Crystal, Space group, System, Functional, Change of the net moment by a vacancy [μB]
As2Ca2Sr6Te5, R-3m, Va_Te[0], r²SCAN+rVV10, 0.00
AgBa4Bi2Cu, P4/mmm, Va_Ag[0], r²SCAN+rVV10, 0.00